Al3Sc (Pm-3m), Cl_i diffusion, exposed to HCl and H2 at 1 bar each, extrapolated from infinite dilution, ignoring compound formation
functional: r²SCAN+rVV10 + harmonic transition-state theory on rescaled r²SCAN geometries and vibrations
remark: not checked against measurements
common logarithm of the permeability coefficient in atoms per metre per second at 100 °C: -45.8
common logarithm of the permeability coefficient in atoms per metre per second at 400 °C: -17.5
common logarithm of the permeability coefficient in atoms per metre per second at 800 °C: -4.3